quartz (SiO2) (P3_221, No. 154), pair made of carbon substituting for oxygen and germanium substituting for silicon, charge 0, spin 1, about C1 symmetry, nucleus: O with 2 Si at 1.61 to 1.62 Å, 2.78 Å from the atom with the most spin by HSE06 hybrid DFT => local p-channel spin population (PAW-sphere projection) 0.024 electrons